Calculated properties

Compound & Space group & System & Functional & Remark & Result & observed \\
\hline
hexagonal Zr4GeC2S & P-6m2 & (11-20) slab, 8.4 Å thick layer & rMS-RPBEl & doubtful: it includes the strain energy of another functional's geometry & surface energy 2.01 J/m2 & - \\
orthorhombic SnPb2SSe2 & Imm2 & - & PET-OMAD-S (machine-learned potential) & - & formation energy -0.50 eV/atom & - \\
CaWO4 & I41/a & (101) surface, 9.5 Å film & HISS & - & computed smallest direct gap 6.839 eV & - \\
Mg2La3Pt2AuIn & Amm2 & (010) surface, 6.6 Å film & HISS & - & computed band gap 0.00 eV & - \\
tetragonal ZnCu4La5 & P4/mmm & (110) slab, 7.6 Å thick layer & HSEsol & doubtful: it includes the strain energy of another functional's geometry & surface energy 0.92 J/m2 & - \\
tetragonal Al4Ag5 & I4/mmm & neutral V_Al, 27 atoms/cell & r2SCAN & - & density of states within about 0.4 eV of the Fermi level 0.298 states/eV per atom & - \\
YBiSe & P4/nmm & (100) surface, 10.6 Å film & r2SCAN & - & surface energy 0.52 J/m2 & - \\
monoclinic SnIn5Ag3 & Cm & - & r2SCAN & - & density of states within about 0.4 eV of the Fermi level 0.377 states/eV per atom & - \\
monoclinic Cd2Cs2OSe2 & C2/m & (010) slab, 10.8 Å thick layer & HSE06 & - & computed band gap 2.56 eV & - \\
orthorhombic Zn5Pd6Mg & Cmmm & (010) slab, 6.1 Å thick layer & HSE06 & - & density of states within about 0.2 eV of the Fermi level 0.372 states/eV per atom & - \\
Th2NAsO & P3m1 & neutral Th vacancy (next to 1 N and 3 O), 30-atom cell, from the pure elements & r2SCAN & - & formation energy 8.27 eV & - \\
Ta2MoCo9 & P-3m1 & (0001) surface, 18.6 Å film & LDA & - & work function 4.90 eV & - \\
Sc4RhNi2Zn & R-3m & - & AM05 & - & density of states within about 0.4 eV of the Fermi level 0.693 states/eV per atom & - \\
tetragonal Ni2PtRh & P4mm & (110) slab, 7.5 Å thick layer & vdW-DF2 & - & density of states within about 0.2 eV of the Fermi level 1.807 states/eV per atom; spin polarisation near the Fermi level -27.10 %; largest spin moment on one atom 0.675 μB & - \\
hexagonal SnZr4C2Se & P-6m2 & neutral Se_C, 32 atoms/cell & r2SCAN & doubtful & density of states within about 0.4 eV of the Fermi level 0.313 states/eV per atom & - \\
triclinic CsGeTaS5 & P-1 & - & PET-MAD-S 1.6 (machine-learned potential) & - & formation energy -1.06 eV/atom & - \\
rocksalt indium arsenide & Fm-3m & - & TM & - & density of states within about 0.4 eV of the Fermi level 0.551 states/eV per atom & - \\
tetragonal BaLi2As2 & I4/mmm & (100) slab, 13.5 Å thick layer & TM & doubtful: it includes the strain energy of another functional's geometry & surface energy 0.94 J/m2 & - \\
rhombohedral NaK2SbCl6 & R3 & neutral V_K (site 1 of 2), 30 atoms/cell & HSE06 & - & computed widest gap near the Fermi level 2.831 eV; computed gap between filled and empty levels 0.860 eV; net spin moment of the cell 1 μB; largest spin moment on one atom 0.215 μB & - \\
CaYAgCu & F-43m & neutral Ag-on-Ca antisite, 32-atom cell, from the pure elements & PBEsol & - & formation energy 0.57 eV & - \\
wurtzite indium phosphide & - & - & PBEsol & - & elastic constant C44 26.35 GPa; Poisson's ratio (Hill average) 0.294; longitudinal speed of sound in a polycrystal 4.780 km/s; transverse speed of sound in a polycrystal 2.583 km/s; elastic Debye temperature 292.1 K & InP (F-43m): Poisson's ratio = 0.36, longitudinal speed of sound = 4.99 km/s; InP (zincblende, F-43m): transverse speed of sound = 3.103 km/s (300 K, one of two shear modes), Debye temperature = 321 K (300 K) \\
ScSi2NbO8 & I-4 & neutral F interstitial, 48-atom cell & r²SCAN+D3(BJ) & - & net spin moment of the cell 1 μB; largest spin moment on one atom 0.497 μB & - \\
tetragonal InAu2Y2 & P4/mbm & - & r2SCAN & - & density of states within about 0.4 eV of the Fermi level 0.550 states/eV per atom & - \\
cubic IrMn3 & Pm-3m & - & PBEsol & doubtful & magnetic moment 0.20 μB/atom & - \\